DFT results

DFT (r2SCAN) gives ordered Mg0.5Cd0.5S in No. 115 (at T = 300 K) a cutoff frequency for 50% of the phonon heat transport in 100 nm grains of 67 1/cm and a cutoff frequency for 90% of the phonon heat transport in 100 nm grains of 152 1/cm.
DFT (r2SCAN) predicts that MgB2C2 in No. 64 (at T = 300 K) has a cutoff frequency for 50% of the phonon heat transport in 100 nm grains of 419 1/cm and a cutoff frequency for 90% of the phonon heat transport in 100 nm grains of 820 1/cm.